{"formula": "TiCl3", "case": "sheet, +4% uniaxial strain along a shortest lattice vector", "xc": "PET-OMat-S (machine-learned potential)", "total energy per atom referenced to zero strain [meV/atom]": 3.326, "σ_2D (uniaxial, tensile positive) [N/m]": 0.758}
{"formula": "Co5PdMn2", "sg": "R3m", "xc": "SevenNet-l3i5 (machine-learned potential)", "remark": "without LO-TO splitting", "highest-frequency Γ mode without LO–TO splitting [1/cm]": 525}
{"formula": "V2PtAuNi8", "sg": "P-4m2", "xc": "DFT (PBEsol)", "enthalpy of formation [eV atom⁻¹]": -0.1}
{"formula": "MnLi3Zn4", "sg": "P4/mmm", "case": "on the lattice of MnAg3Zn4", "xc": "DFT (PBEsol)", "D(E) averaged from about 0.2 eV below to about 0.2 eV above E_F [states/eV per atom]": 0.400, "spin polarisation of the electronic states near the Fermi level [%]": -22.50, "largest atomic spin magnetic moment [μB]": 2.715, "E_MCA (positive: easy axis, negative: easy plane) [meV/atom]": 0.059, "magnetocrystalline anisotropy energy density (positive for an easy axis) [MJ/m³]": 0.648, "μ_orb of the most magnetic element [μB]": 0.012}
{"formula": "Mg2C3", "sg": "Pnnm", "xc": "rSCAN", "remark": "doubtful", "hole effective mass (harmonic mean over directions) [m_e]": 1.247}
{"formula": "Zr3TaPt4Pd8", "sg": "I4/mmm", "xc": "DFT (r2SCAN)", "average volume per atom [Å³/atom]": 16}
{"formula": "NiFe3O6", "sg": "Cmmm", "case": "-4.5% uniaxial strain along [001]", "xc": "hybrid DFT (HSE06)", "calculated band gap [eV]": 0.0}
{"formula": "Ni3AuCu2In2", "sg": "Amm2", "xc": "DFT (r2SCAN)", "average volume per atom [Å³/atom]": 14}
{"formula": "Na2InBiBr6", "sg": "R3", "xc": "DFT (LDA)", "average volume per atom [Å³/atom]": 30}
{"formula": "TaAs", "sg": "I41md", "xc": "PET-OMAD-S (machine-learned potential)", "average volume per atom [Å³/atom]": 17}
{"formula": "CdBr2", "case": "sheet", "xc": "DFT (LDA)", "electron affinity χ [eV]": 4.0}
{"formula": "CuMoSe4", "sg": "P-1", "case": "P-1 order with 0% unlike pairs", "xc": "DFT (LDA)", "D(E) averaged from about 0.4 eV below to about 0.4 eV above E_F [states/eV per atom]": 0.536}
{"formula": "Ti3TaCo4Si4", "sg": "Pmm2", "case": "on the lattice of Ti3TaCo4Al4", "xc": "DFT (PBEsol)", "magnetization M [μB/atom]": 0.1}
{"formula": "K2AgMnBr6", "sg": "C2/m", "case": "spins alternating (010) planes", "xc": "hybrid DFT (HSE06)", "magnetization M [μB/atom]": 0.0}
{"formula": "HT-TiPtGe", "sg": "Pnma", "case": "-1.5% biaxial strain in the (001) plane", "xc": "DFT (r2SCAN)", "average volume per atom [Å³/atom]": 15}
{"formula": "V2ReS6", "sg": "Cm", "case": "+0.75% uniaxial strain along [010]", "xc": "r2SCAN+rVV10", "average volume per atom [Å³/atom]": 17}